First-principles data

- tantalum cobalt silicide Ta5CoSi2 [P-4m2], on the lattice of V5CoSi2: DFT (PBEsol) elastic constant C33 915.0 GPa, elastic constant C44 137.5 GPa, Poisson's ratio (Hill average) 0.333, longitudinal speed of sound in a polycrystal 6.708 km/s, transverse speed of sound in a polycrystal 3.354 km/s, elastic Debye temperature 488.1 K
- TiMo2AlC2 [P63/mmc]: HSE06 hybrid DFT elastic constant C33 397.8 GPa, elastic constant C44 169.8 GPa, Poisson's ratio (Hill average) 0.271, longitudinal speed of sound in a polycrystal 7.875 km/s, transverse speed of sound in a polycrystal 4.411 km/s, elastic Debye temperature 640.8 K